Calculated properties

r²SCAN+rVV10 run on crystalline SiO2 in the α-cristobalite form, (101) face, with 4.9 F atoms/nm², ligand transfer F* + SnCl4 → Cl* + SnFCl3, which hands Cl to a top Si atom (originally bonded to 3 O and 1 F), 1.63 nm^2 surface supercell (remark: not checked against measurements) finished: adsorption energy before reaction (negative if bound) = -0.39 eV, reaction energy (from the separated reactants to the separated products) = 0.86 eV, reaction energy (from the separated reactants to the adsorbed products, before desorption) = 0.39 eV, desorption energy of the gaseous product = 0.47 eV
rev-vdW-DF2//r²SCAN+rVV10 run on bare Si(100), with buckled dimers (p(2×2)), reaction Si(OEt)4 → Si(OEt)3* + OEt* (dissociative adsorption), 1.18 nm² cell (remark: not checked against measurements) finished: adsorption energy before reaction (negative if bound) = -1.58 eV, reaction energy (from the separated reactants to the product) = -2.54 eV, reaction energy (from the separated reactants to the product, at the best site found) = -2.67 eV